Computed values

| Compound | Space group | Case | Method | Result |
|---|---|---|---|---|
| Fe7Ir | I4/mmm | - | SevenNet-0 (machine-learned potential) | C44 84.62 GPa; polycrystalline Poisson's ratio ν (Hill average) 0.405; longitudinal sound velocity vl (polycrystalline) 5.309 km/s; transverse sound velocity vt of the polycrystalline aggregate 2.123 km/s; ΘD (elastic) 309.7 K |
| MnFe2PdNi2 | P4mm | - | MACE-MPA-0 (machine-learned potential) | C44 103.5 GPa; polycrystalline Poisson's ratio ν (Hill average) 0.310; longitudinal sound velocity vl (polycrystalline) 5.059 km/s; transverse sound velocity vt of the polycrystalline aggregate 2.657 km/s; ΘD (elastic) 379.1 K |
| tetragonal Fe₂PdNi₉ | P4/mmm, tetragonal | - | MACE-MPA-0 (machine-learned potential) | C44 125.8 GPa; polycrystalline Poisson's ratio ν (Hill average) 0.298; longitudinal sound velocity vl (polycrystalline) 6.056 km/s; transverse sound velocity vt of the polycrystalline aggregate 3.247 km/s; ΘD (elastic) 478.3 K |
| tetragonal Pt₅Co₂Sn | I4/mmm, tetragonal | cell parameters taken from Ni₅Co₂Sn | MACE-MPA-0 (machine-learned potential) | C44 229.1 GPa; polycrystalline Poisson's ratio ν (Hill average) 0.353; longitudinal sound velocity vl (polycrystalline) 6.488 km/s; transverse sound velocity vt of the polycrystalline aggregate 3.095 km/s; ΘD (elastic) 452.5 K |
| Ni7Cd | Fm-3m | on the lattice of Ni7Zn | PBEsol | C44 161.3 GPa; largest local magnetic moment (spin contribution) 0.465 μ_B; polycrystalline Poisson's ratio ν (Hill average) 0.329; longitudinal sound velocity vl (polycrystalline) 6.422 km/s; transverse sound velocity vt of the polycrystalline aggregate 3.246 km/s; ΘD (elastic) 493.2 K |
| rhombohedral CoMnF₆ | R3̄, rhombohedral | - | CHGNet 0.3.0 (machine-learned potential) | C44 37.21 GPa; polycrystalline Poisson's ratio ν (Hill average) 0.220; longitudinal sound velocity vl (polycrystalline) 4.088 km/s; transverse sound velocity vt of the polycrystalline aggregate 2.449 km/s; ΘD (elastic) 346.9 K |
| rhombohedral PtCo₂Ni₂Si₁₀ | R3m, rhombohedral | - | MACE-MPA-0 (machine-learned potential) | C44 42.31 GPa; polycrystalline Poisson's ratio ν (Hill average) 0.372; longitudinal sound velocity vl (polycrystalline) 6.428 km/s; transverse sound velocity vt of the polycrystalline aggregate 2.898 km/s; ΘD (elastic) 405.9 K |
| Ti4Fe | I4/m | - | EAM (force field) | C44 81.14 GPa; polycrystalline Poisson's ratio ν (Hill average) 0.393; longitudinal sound velocity vl (polycrystalline) 5.508 km/s; transverse sound velocity vt of the polycrystalline aggregate 2.313 km/s; ΘD (elastic) 308.0 K |
| rhombohedral Zr₅Zn₂C₃ | R3̄m, rhombohedral | - | PET-MAD-S 1.6 (machine-learned potential) | C44 46.11 GPa; polycrystalline Poisson's ratio ν (Hill average) 0.262; longitudinal sound velocity vl (polycrystalline) 5.847 km/s; transverse sound velocity vt of the polycrystalline aggregate 3.321 km/s; ΘD (elastic) 435.3 K |
| Ga4P3Bi | I-42m | - | GFN1-xTB (tight binding) | C44 35.66 GPa; polycrystalline Poisson's ratio ν (Hill average) 0.288; longitudinal sound velocity vl (polycrystalline) 4.496 km/s; transverse sound velocity vt of the polycrystalline aggregate 2.453 km/s; ΘD (elastic) 275.9 K |
| tetragonal V₇Zn | I4/mmm, tetragonal | - | PET-OMat-S (machine-learned potential) | C44 15.60 GPa; polycrystalline Poisson's ratio ν (Hill average) 0.424; longitudinal sound velocity vl (polycrystalline) 5.490 km/s; transverse sound velocity vt of the polycrystalline aggregate 1.991 km/s; ΘD (elastic) 282.1 K |
| trigonal In₃AlGa₂P₃Sb₃ | P31m, trigonal | - | PBEsol | C44 23.64 GPa; polycrystalline Poisson's ratio ν (Hill average) 0.280; empirically estimated Vickers hardness 4.537 GPa; longitudinal sound velocity vl (polycrystalline) 4.452 km/s; transverse sound velocity vt of the polycrystalline aggregate 2.460 km/s; ΘD (elastic) 272.0 K |
| tetragonal Rb₃SiH₇ | P4/mbm, tetragonal | - | PET-MAD-S 1.6 (machine-learned potential) | C44 8.05 GPa; polycrystalline Poisson's ratio ν (Hill average) 0.290; longitudinal sound velocity vl (polycrystalline) 3.233 km/s; transverse sound velocity vt of the polycrystalline aggregate 1.757 km/s; ΘD (elastic) 232.6 K |
| tetragonal LuFe₂CoC | P4/mmm, tetragonal | cell parameters taken from ScFe₂CoC | SevenNet-l3i5 (machine-learned potential) | C44 53.81 GPa; polycrystalline Poisson's ratio ν (Hill average) 0.363; longitudinal sound velocity vl (polycrystalline) 5.457 km/s; transverse sound velocity vt of the polycrystalline aggregate 2.530 km/s; ΘD (elastic) 377.3 K |
| rhombohedral MgPb₃Se₂Te₂ | R3m, rhombohedral | - | PET-OMat-S (machine-learned potential) | C44 26.14 GPa; polycrystalline Poisson's ratio ν (Hill average) 0.292; longitudinal sound velocity vl (polycrystalline) 3.023 km/s; transverse sound velocity vt of the polycrystalline aggregate 1.640 km/s; ΘD (elastic) 174.5 K |
| trigonal Nb₄Ge₂BC | P312, trigonal | - | MACE-MPA-0 (machine-learned potential) | C44 129.6 GPa; polycrystalline Poisson's ratio ν (Hill average) 0.289; longitudinal sound velocity vl (polycrystalline) 6.376 km/s; transverse sound velocity vt of the polycrystalline aggregate 3.474 km/s; ΘD (elastic) 471.9 K |